| formula | space group | case | method | remark | result |
|---|---|---|---|---|---|
| BaCu4As2 | R-3m | (10-10) surface, 6.0 Å film | HISS | - | mean density of states in a window of roughly ±0.2 eV centred on E_F 0.243 states/eV per atom |
| MgCu3S2Te2 | C2 | - | GGA-PBEsol | doubtful: the cell and its end members may not have kept one structure | E_mix (ref. Cu2STe and Mg2STe, both I-42d) 42.78 meV/atom |
| AlAsInSb(11-20) | P3m1 | 4.3-Å-thick slab | r²SCAN | - | CBM depth below vacuum 3.64 eV |
| Cs2PbCl2At2 | I4/mmm | - | mBEEF | doubtful: it includes the strain energy of another functional's geometry | E_form -1.69 eV/atom |
| As4Ca3Cu4F4Pb | I4mm | - | HSE | - | mean density of states in a window of roughly ±0.4 eV centred on E_F 0.310 states/eV per atom |
| Nb5PdTa2 | I4/mmm | point defect Nb_Pd^0, 32-site supercell | HISS | - | mean density of states in a window of roughly ±0.4 eV centred on E_F 0.848 states/eV per atom |
| CoPtRuTa | Pmmm | point defect Zn_Co, 1/8 substitution | r²SCAN | - | mean density of states in a window of roughly ±0.4 eV centred on E_F 0.613 states/eV per atom |
| MgCuP | F-43m | (110) surface, 4.1 Å film | N12-SX | - | CBM depth below vacuum 2.45 eV |
| Al4AuCaGe2 | R-3m | - | r²SCAN | - | mean density of states in a window of roughly ±0.4 eV centred on E_F 0.180 states/eV per atom |
| Cu9Ga2Zn | P4/mmm | point defect H_i^0, 48-atom simulation cell, with respect to the elemental phases | HSE | doubtful: it includes the strain energy of another functional's geometry | formation energy 0.60 eV |
| B8ScV3 | P6/mmm | point defect Vac_B^0 (site 1 of 2), 48-site supercell | r²SCAN | - | mean density of states in a window of roughly ±0.4 eV centred on E_F 0.297 states/eV per atom |
| BaPdS2 | Cmcm | - | r²SCAN | - | volume 25.8 Å3/atom |